First-principles data

compound & space group & system & method & remark & substitutional energy [eV] \\
\hline
NbW3Se5Te3 & P3m1 & Br substituting for Se (site 3 of 5), 1 in 15 & r²SCAN+rVV10 & - & 1.4 \\
B$_4$PAsSb$_2$ & Pmm2 & point defect Se$_{As}$, on 1 of 8 sublattice sites & SOGGA & doubtful: it includes the strain energy of another functional's geometry & 1.0 \\
Ti2Si3Nb2C7 & Cm & Mo substituting for Nb (site 2 of 2), 1 in 6 & PET-OMAD-S (machine-learned potential) & - & 0.7 \\
La$_2$ZrO$_5$ & Cmcm & point defect Ca$_{La}$, on 1 of 8 sublattice sites & HSE06 & - & 4.0 \\
Pd9CuSn2 & P4/mmm & Ni substituting for Pd (site 1 of 4), 1 in 18 & PBEsol & - & 0.3 \\
SbAsS$_3$ & Pnma & point defect Pb$_{Sb}$, on 1 of 8 sublattice sites & HSE06+D3(BJ) & doubtful: it includes the strain energy of another functional's geometry & 0.1 \\
Zr$_2$TiIr$_2$In$_3$ & Amm2 & point defect Nb$_{Zr}$, on 1 of 6 sublattice sites & PBEsol & - & 1.1 \\
LaRh$_2$Zn$_5$ & Immm & point defect Ga$_{Zn}$ (9-fold site), on 1 of 20 sublattice sites & HSE06 & - & -0.4 \\
PuPd$_5$Al$_2$ & C2/m & point defect Sc$_{Pu}$, on 1 of 4 sublattice sites & LDA & doubtful: it includes the strain energy of another functional's geometry & -1.4 \\
ordered WS$_{0.5}$Se$_{1.5}$ & Pmm2 & point defect As$_{Se}$ (site 1 of 3), on 1 of 12 sublattice sites & r²SCAN+D3(BJ) & - & 1.7 \\
Ti$_3$ZnC$_2$ MAX phase & - & point defect Zr$_{Ti}$ (3-fold site), on 1 of 24 sublattice sites & r²SCAN+SOC & doubtful: it includes the strain energy of another functional's geometry & 0.3 \\
ScZrN & P3m1 & point defect O$_{N}$, on 1 of 9 sublattice sites & r²SCAN & - & -1.9 \\
Sb$_4$O$_5$Cl$_2$ & P2$_1$/c & point defect F$_{Cl}$, on 1 of 8 sublattice sites & LDA & doubtful: it includes the strain energy of another functional's geometry & -1.6 \\
Ca4Ir & Pm-3m & Fe substituting for Ir, 1 in 8 & PET-OMat-S (machine-learned potential) & - & 2.2 \\
rock-salt cadmium monoxide & - & point defect S$_{O}$, on 1 of 16 sublattice sites & PBEsol & - & 1.7 \\
chalcopyrite copper aluminium disulphide & - & point defect Bi$_{Cu}$, on 1 of 8 sublattice sites & r²SCAN+SOC & doubtful: it includes the strain energy of another functional's geometry & 3.4 \\
FeCo$_3$Si$_4$ & R3 & point defect Ge$_{Si}$ (next to 6 Co, 1 Fe and 6 Si), on 1 of 16 sublattice sites & r²SCAN & - & 1.0 \\
Sn4S6SeTe & P3m1 & Al substituting for Sn (site 4 of 4), 1 in 16 & r²SCAN+D3(BJ)-ATM & doubtful & -0.8 \\
YPt$_6$Ga & P4/mmm & point defect Li$_{Ga}$, on 1 of 4 sublattice sites & r²SCAN+SOC & doubtful: it includes the strain energy of another functional's geometry & 0.2 \\
A15 Nb$_3$Ir & - & point defect Ta$_{Nb}$, on 1 of 24 sublattice sites & HSE06 & doubtful: it includes the strain energy of another functional's geometry & -0.1 \\
ordered In$_{0.6}$Al$_{0.4}$As$_{0.2}$Sb$_{0.8}$ & C2 & point defect P$_{Sb}$ (site 3 of 4), on 1 of 12 sublattice sites & PET-MAD-S 1.6 (machine-learned potential) & - & -0.5 \\
Sc2Ni4GaGe3 & P-4m2 & Zn substituting for Ge (4-fold site), 1 in 12 & r²SCAN-L & doubtful: it includes the strain energy of another functional's geometry & 0.5 \\
Ca$_5$Y$_3$S$_8$ & R$\bar{3}$m & point defect Pb$_{Ca}$ (site 1 of 3), on 1 of 10 sublattice sites & PET-OMAD-S (machine-learned potential) & - & 3.9 \\
Mg2YPt9 & P4/mmm & Ag substituting for Mg, 1 in 4 & MACE-MPA-0 (machine-learned potential) & - & 2.6 \\
A15 Nb3Sn & Pm-3n & Si substituting for Sn, 1 in 8 & r²SCAN & - & -0.7 \\
FeAuSb$_4$ & P2$_1$/c & point defect Pd$_{Au}$, on 1 of 4 sublattice sites & OFR2 & doubtful: it includes the strain energy of another functional's geometry & -0.5 \\
CdIn2O4 & I41/amd & Pd substituting for In, 1 in 8 & r²SCAN+D3(BJ) & doubtful & 4.1 \\
YPt$_3$As & I4mm & point defect Ag$_{Pt}$ (8-fold site), on 1 of 15 sublattice sites & PBEsol & - & 1.1 \\
CaAgAsO$_4$ & I$\bar{4}$ & point defect Sr$_{Ca}$, on 1 of 4 sublattice sites & HSE06 & doubtful: it includes the strain energy of another functional's geometry & 0.2 \\
TaPd & P4/nmm & point defect Cd$_{Ta}$, on 1 of 16 sublattice sites & HSE06 & - & 1.1 \\
La2BiO2 & I4/mmm & Re substituting for Bi, 1 in 5 & r²SCAN & - & 5.6 \\
L12 titanium trialuminide & - & point defect Sn$_{Al}$, on 1 of 24 sublattice sites & r²SCAN & doubtful & 1.2 \\